First-principles data

## Er3Co2Si3 in Cmcm
DFT-PBE results
E_form: -0.77 eV atom⁻¹

## MgSn2GeO4 in Cm
rev-vdW-DF2 results
E_form: -1.54 eV atom⁻¹

## MnPd2Ge in Fm-3m, in the unit cell of MnCo2Ge
DFT-PBEsol results
average nearest-neighbor distance ⟨dNN⟩: 2.448 Å
average distance from the Pd site to its 8 nearest neighbors: 2.448 Å

## ordered Cd0.25Zn0.75Te in Cm
DFT-PBEsol results
calculated smallest valence-to-conduction band gap at the same k-point: 0.960 eV

## ordered Cd0.5Hg0.5S in P4/mmm
LAK results
density of electronic states g(E) within roughly 0.2 eV on either side of the Fermi level: 0.180 states/eV per atom
average vF: 4.204 10⁵ m/s

## CdHgPCl in Pmm2, -2.4% equibiaxial strain in (010)
DFT-PBE results
volume: 28.4 A^3/atom

## magnesite (MgCO3) in R-3c
DFT-PBEsol results
hole effective mass mh* harmonically averaged over directions: 3.214 m₀

## titanium mononitride
DFT-PBEsol results
density of electronic states g(E) within roughly 0.2 eV on either side of the Fermi level: 0.417 states/eV per atom
average vF: 7.160 10⁵ m/s